{"compound": "bare Pt(111) versus amorphous SiO2 with 4.1 OH per nm²", "system": "initial uptake of (1,3-cyclohexadiene)(p-cymene)ruthenium with no inhibitor, precursor at 10 Pa", "method": "transition-state theory on optB88-vdW//r2SCAN+rVV10 (no better than guessing on published processes)", "remark": "r2SCAN+rVV10 missed its lab check on sticking probabilities; first steps on ideal surfaces, not a film's selectivity; one patch of a glass that a learned potential made; the limits are for a further step that takes 1 s or no time; the slab has a lower form; this approach missed its lab check on selectivity; uptake on Pt(111) may be too high; uptake on SiO2 may be too low", "lower limit of log10 of the uptake-rate ratio Pt(111)/SiO₂ at 150 °C": 0.0, "lower limit of log10 of the uptake-rate ratio Pt(111)/SiO₂ at 250 °C": 0.0, "lower limit of log10 of the uptake-rate ratio Pt(111)/SiO₂ at 350 °C": 0.4, "upper bound of log_10(r_Pt(111)/r_SiO₂), r = uptake rate, at 150 °C": 4.1, "upper bound of log_10(r_Pt(111)/r_SiO₂), r = uptake rate, at 250 °C": 7.2, "upper bound of log_10(r_Pt(111)/r_SiO₂), r = uptake rate, at 350 °C": 8.7}